- MgZrCu<sub>2</sub> (space group Fm-3m): r²SCAN average Bader volume of Mg 5.7 Å^3, average Bader volume of Zr 15.5 Å^3, average Bader volume of Cu 21.4 Å^3
- ZnGa<sub>3</sub>Sn (space group P2<sub>1</sub>/m): r²SCAN average Bader volume of Zn 15.7 Å^3, average Bader volume of Ga 19.6 Å^3, average Bader volume of Sn 25.3 Å^3
- MgWO<sub>4</sub> (space group C2/c): r2SCAN+rVV10 average Bader volume of Mg 4.8 Å^3, average Bader volume of W 9.2 Å^3, average Bader volume of O 14.0 Å^3
- BiCuMg<sub>30</sub>O<sub>32</sub> (space group P4/mmm): r²SCAN average Bader volume of Bi 15.0 Å^3, average Bader volume of Cu 10.6 Å^3, average Bader volume of Mg 4.5 Å^3, average Bader volume of O 14.2 Å^3
- C<sub>16</sub>H<sub>14</sub>O<sub>4</sub>S (space group P-1): r2SCAN+rVV10 average Bader volume of C 9.6 Å^3, average Bader volume of H 6.2 Å^3, average Bader volume of O 16.0 Å^3, average Bader volume of S 25.7 Å^3
- CsMnHP<sub>3</sub>O<sub>10</sub> (space group C2): r2SCAN+U average Bader volume of Cs 38.4 Å^3, average Bader volume of Mn 7.8 Å^3, average Bader volume of H 1.1 Å^3, average Bader volume of P 2.9 Å^3, average Bader volume of O 16.8 Å^3
- Fe5RhIr6 (space group Cmmm): r²SCAN average Bader volume of Fe 9.4 Å^3, average Bader volume of Rh 13.6 Å^3, average Bader volume of Ir 16.8 Å^3
- Cu2NiTi3(PO4)6 (space group P1): r2SCAN+U average Bader volume of Cu 10.5 Å^3, average Bader volume of Ni 8.5 Å^3, average Bader volume of Ti 6.8 Å^3, average Bader volume of P 2.8 Å^3, average Bader volume of O 15.0 Å^3
- GaAlSe2 (space group I4/mcm): r²SCAN average Bader volume of Ga 21.7 Å^3, average Bader volume of Al 6.1 Å^3, average Bader volume of Se 33.8 Å^3
- MgSbS<sub>2</sub>Cl (space group C2/m): r2SCAN+rVV10 average Bader volume of Mg 5.6 Å^3, average Bader volume of Sb 21.8 Å^3, average Bader volume of S 26.8 Å^3, average Bader volume of Cl 30.4 Å^3
- C2H8I6N4S2 (space group C2/c): r2SCAN+rVV10 average Bader volume of C 6.2 Å^3, average Bader volume of H 3.5 Å^3, average Bader volume of N 16.9 Å^3, average Bader volume of S 26.8 Å^3, average Bader volume of I 44.9 Å^3
- quaternary Heusler VFeCoAl: r²SCAN average Bader volume of V 9.7 Å^3, average Bader volume of Fe 15.8 Å^3, average Bader volume of Co 15.8 Å^3, average Bader volume of Al 5.8 Å^3
- MoCr<sub>2</sub>Ga (space group P4<sub>2</sub>/mmc): r²SCAN average Bader volume of Mo 16.2 Å^3, average Bader volume of Cr 12.4 Å^3, average Bader volume of Ga 15.0 Å^3
- GeO (space group Imm2): r2SCAN+rVV10 average Bader volume of Ge 22.8 Å^3, average Bader volume of O 14.0 Å^3
- MnAmOTe<sub>2</sub> (space group C2/m): r²SCAN average Bader volume of Mn 11.9 Å^3, average Bader volume of Am 20.5 Å^3, average Bader volume of O 12.7 Å^3, average Bader volume of Te 33.4 Å^3
- Cu<sub>2</sub>AgAu<sub>2</sub>Al<sub>2</sub> (space group C2/m): r²SCAN average Bader volume of Cu 14.5 Å^3, average Bader volume of Ag 17.4 Å^3, average Bader volume of Au 21.6 Å^3, average Bader volume of Al 7.2 Å^3
- C<sub>24</sub>H<sub>28</sub>N<sub>2</sub> (space group P-1): r2SCAN+rVV10 average Bader volume of C 9.4 Å^3, average Bader volume of H 7.0 Å^3, average Bader volume of N 10.1 Å^3
- MgCoGe (space group P4/nmm): r²SCAN average Bader volume of Mg 6.2 Å^3, average Bader volume of Co 14.0 Å^3, average Bader volume of Ge 25.3 Å^3
- Ca3DySb3 (space group Cc): r2SCAN+rVV10 average Bader volume of Ca 15.1 Å^3, average Bader volume of Dy 19.4 Å^3, average Bader volume of Sb 46.8 Å^3
- C11H16O2 (space group P21): r2SCAN+rVV10 average Bader volume of C 8.5 Å^3, average Bader volume of H 6.3 Å^3, average Bader volume of O 18.3 Å^3
- ordered EuI<sub>0.5</sub>Br<sub>1.5</sub> (space group P6<sub>3</sub>mc): r2SCAN+rVV10 average Bader volume of Eu 21.6 Å^3, average Bader volume of I 51.9 Å^3, average Bader volume of Br 41.7 Å^3
- Cs<sub>4</sub>CaCd<sub>3</sub>Br<sub>12</sub> (space group Im-3m): r2SCAN+rVV10 average Bader volume of Cs 39.5 Å^3, average Bader volume of Ca 13.1 Å^3, average Bader volume of Cd 16.5 Å^3, average Bader volume of Br 38.1 Å^3
- V<sub>5</sub>MoFe<sub>4</sub> (space group P4/mmm): r²SCAN average Bader volume of V 10.8 Å^3, average Bader volume of Mo 17.2 Å^3, average Bader volume of Fe 14.9 Å^3
- CuAl<sub>5</sub>Te<sub>8</sub> (space group P-42m): r2SCAN+rVV10 average Bader volume of Cu 17.0 Å^3, average Bader volume of Al 8.8 Å^3, average Bader volume of Te 45.1 Å^3
- Y3PtAg2 (space group P-3m1): r²SCAN average Bader volume of Y 16.1 Å^3, average Bader volume of Pt 33.6 Å^3, average Bader volume of Ag 27.3 Å^3
- Ca<sub>6</sub>PdZn<sub>5</sub> (space group Cmmm): r²SCAN average Bader volume of Ca 15.1 Å^3, average Bader volume of Pd 35.2 Å^3, average Bader volume of Zn 32.0 Å^3
- Fe<sub>4</sub>NiGe<sub>2</sub> (space group R-3m): r²SCAN average Bader volume of Fe 11.1 Å^3, average Bader volume of Ni 11.8 Å^3, average Bader volume of Ge 14.5 Å^3
- Cu<sub>2</sub>ZnSiSe<sub>2</sub>S<sub>2</sub> (space group C2): r²SCAN average Bader volume of Cu 14.2 Å^3, average Bader volume of Zn 13.9 Å^3, average Bader volume of Si 7.6 Å^3, average Bader volume of Se 28.1 Å^3, average Bader volume of S 24.6 Å^3
- Li3Ag4Zn2 (space group P-3m1): r²SCAN average Bader volume of Li 3.5 Å^3, average Bader volume of Ag 23.5 Å^3, average Bader volume of Zn 16.8 Å^3
- C<sub>17</sub>H<sub>8</sub>F<sub>3</sub>N<sub>5</sub> (space group P-1): r2SCAN+rVV10 average Bader volume of C 9.4 Å^3, average Bader volume of H 6.4 Å^3, average Bader volume of N 16.6 Å^3, average Bader volume of F 15.5 Å^3
- NbNiRu (space group Amm2): r²SCAN average Bader volume of Nb 12.8 Å^3, average Bader volume of Ni 12.5 Å^3, average Bader volume of Ru 16.3 Å^3
- YInGa<sub>2</sub> (space group P4/mmm): r²SCAN average Bader volume of Y 15.9 Å^3, average Bader volume of In 23.8 Å^3, average Bader volume of Ga 22.1 Å^3